Simulation summary

Task: estimate the PET-OMat-S (machine-learned potential) result for AlGa5As2Sb4 in C222.
Answer: formation energy -0.18 eV/atom

Q: What does PBE give for BaSrRuSnO₆ in I-4, no. 82?
A: The formation energy is -1.93 eV/atom.

Q: What does PBEsol give for Co₃Ag in Pm-3m, no. 221?
A: The formation energy is 0.35 eV/atom.

Task: estimate the LDA result for ZnSiSb₂ in P3m1, no. 156.
Answer: formation energy 0.22 eV/atom

Task: estimate the LDA result for GeSnSi₂O₈ in Pmmm, no. 47.
Answer: formation energy -2.35 eV/atom

Q: What does PBE give for SrRh2Ge2 in I4/mmm?
A: The formation energy is -0.77 eV/atom.

Q: What does PBEsol give for ordered Ta₀.₅Nb₀.₅N in Cmc2₁, no. 36?
A: The formation energy is -1.33 eV/atom.

Q: What does PBEsol give for HfZrNbN₃ in P3m1, no. 156?
A: The formation energy is -1.67 eV/atom.

Q: What does PBE give for TaB (tantalum monoboride) in Fm-3m, no. 225?
A: The formation energy is -0.66 eV/atom.

Q: What does LAK give for TiV2W3N6 in Imm2 (remark: doubtful: it includes the strain energy of another functional's geometry)?
A: The formation energy is -0.86 eV/atom.

Q: What does LDA give for GeSc₂Te₂S₂ in I-4m2, no. 119?
A: The formation energy is -1.06 eV/atom.

Q: What does BLYP+D3 give for InGaAlP₃ in Imm2, no. 44 (remark: doubtful: it includes the strain energy of another functional's geometry)?
A: The formation energy is -0.56 eV/atom.

Q: What does LDA give for Hf₂SnS₆ in C2/m, no. 12 (remark: doubtful: it includes the strain energy of another functional's geometry)?
A: The formation energy is -1.26 eV/atom.

Task: estimate the PBE+D3 result for Al₄P₂S₃ in P-6m2, no. 187.
Answer: formation energy -0.54 eV/atom

Task: estimate the PBE result for Na4Ta3NbO12 in Im-3m (remark: doubtful: it includes the strain energy of another functional's geometry).
Answer: formation energy -2.57 eV/atom

In experiments on CdS (P63mc), the formation enthalpy is -161.9 kJ/mol (single crystal, 298 K).
Task: estimate the PBEsol result for wurtzite cadmium sulfide in P6₃mc, no. 186.
Answer: formation energy -0.63 eV/atom

Q: What does r2SCAN give for In₆AlGaP₈ in Pm, no. 6 (remark: doubtful: it includes the strain energy of another functional's geometry)?
A: The formation energy is -0.42 eV/atom.

Q: What does SevenNet-l3i5+D3(BJ) (machine-learned potential) give for InAlPAs in Cc, no. 9?
A: The formation energy is -0.36 eV/atom.

Task: estimate the PBEsol result for Fe₄AlGeO₈ in F-43m, no. 216.
Answer: formation energy -1.58 eV/atom

Task: estimate the PBEsol result for NbV₄Si₃ in I4/mcm, no. 140.
Answer: formation energy -0.57 eV/atom

Q: What does PET-OMat-S (machine-learned potential) give for EuAl4 in I4/mmm?
A: The formation energy is -0.30 eV/atom.

Task: estimate the PBE result for CoNiB in Fmmm, no. 69.
Answer: formation energy -0.26 eV/atom

Task: estimate the PET-OMAD-S (machine-learned potential) result for TiMo₂ReS₈ in Pmm2, no. 25 (remark: doubtful: it includes the strain energy of another functional's geometry).
Answer: formation energy -0.88 eV/atom

Task: estimate the r2SCAN result for TiW₂ in Fmmm, no. 69 (remark: doubtful: it includes the strain energy of another functional's geometry).
Answer: formation energy -0.01 eV/atom